Simulation summary

We ran DFT (LDA) on a (0 1 0)-oriented surface of Ga₃P₂As (Cc) (5.8 Å thick film) and found that its VBM depth below vacuum is 5.54 eV. When MnFe₆Ga (P-6m2) is calculated with DFT (r2SCAN), the average DOS within approximately ±0.4 eV of the Fermi level is 0.747 states/eV per atom, the electron spin polarization in an energy window around EF is -52.46 % and the largest local spin magnetic moment μ_spin is 3.434 μB. When Ti2CrIr (P4/mmm) is calculated with DFT (r2SCAN) (remark: doubtful: a missing or small moment may come from starting with too little spin, or none), the cell length a is 4.336 Å and the c lattice constant is 3.025 Å. When a (1 0 1)-oriented surface of Mg₂HfZn₃ (P4/mmm) (12.0 Å thick film) is calculated with mBEEF, the average DOS within approximately ±0.2 eV of the Fermi level is 0.498 states/eV per atom. We ran DFT (LDA) on a (1 0 1)-oriented surface of Y₃Ru₂Ni (P4/mmm) (9.6 Å thick film) (remark: doubtful: it includes the strain energy of another functional's geometry) and found that its E_surf is 1.89 J/m². We ran HSE12s on the (100) surface of Pd7Cu5 (C2/m) (10.8 Å film) (remark: doubtful: it includes the strain energy of another functional's geometry) and found that its E_surf is 1.51 J/m². We ran SCAN+rVV10 on the S_O defect in Cu₆InO₈ (I4/mmm) (1 out of 16) (remark: doubtful: it includes the strain energy of another functional's geometry) and found that its energy of substitution is 2.50 eV. When Ba3Fe2O5Te (P4/mmm) is calculated with PBEsol+DMFT (remark: not the ground state), the maximum long-time d-shell magnetic moment in the paramagnetic phase is 4.688 μB and the max. d-shell μ_inst is 4.717 μB. When Zn2SiGeP4 (I-4) is calculated with DFT-PBEsol (remark: doubtful), the εs is 13.2. We ran hybrid DFT (HSE06) on the P_Te defect in Ir₂AuTe₄ (Fd-3m) (1 out of 32) and found that its average DOS within approximately ±0.4 eV of the Fermi level is 0.311 states/eV per atom. We ran DFT (r2SCAN) on the (001) surface of VPd2NiGe2 (P21/m) (14.4 Å film) and found that its average DOS within approximately ±0.2 eV of the Fermi level is 0.488 states/eV per atom, its electron spin polarization in an energy window around EF is 11.74 % and its largest local spin magnetic moment μ_spin is 2.259 μB. When Br substituting for Se in a sheet of Mo2S2SeTe (1 in 6) is calculated with DFT (LDA) (remark: doubtful: the moment doesn't fit the electron count, so bands are partly filled on this k-mesh), the total magnetic moment per cell is 0.788 μB and the largest local spin magnetic moment μ_spin is 0.293 μB.